Simulation summary

GGA-PBEsol gives Mo at the Ta position in triclinic GeKS5Ta (space group P-1) (1 in every 6 substituted) a substitution energy of 1.97 eV.
r²SCAN predicts that a Mg atom occupying an Al lattice site (MgAl) in AlC$_2$Ta$_3$ MAX phase (1/8 substitution) has a substitution energy of 0.92 eV.
r²SCAN predicts that Ir substituting for Sn in Sr2SnO4 (space group Cmce) (1 in 4) has a substitution energy of 3.42 eV.
AM05 gives a Pb atom occupying a Si lattice site (PbSi) in Cu$_2$HfSi$_2$ (space group No. 139) (1/10 substitution) (remark: doubtful: it includes the strain energy of another functional's geometry) a substitution energy of 3.18 eV.
SevenNet-l3i5 (machine-learned potential) gives Cl substituting for Br in a sheet of Sr2SeBr2 (1 in 14) a substitution energy of -0.40 eV.
rVV10 gives Bi substituting for Se (next to 2 Ta and 1 W) in TaWS3Se (space group P1) (1 in 4) a substitution energy of 1.67 eV.
BEEF-vdW gives a Ni atom occupying a Co lattice site (NiCo) in L21 AlCo$_2$Nb (1/16 substitution) a substitution energy of 0.23 eV.
r2SCAN+rVV10 gives a Ba atom occupying a Mg lattice site (BaMg) in cubic MgO$_2$ (1/16 substitution) (remark: doubtful: it includes the strain energy of another functional's geometry) a substitution energy of 1.91 eV.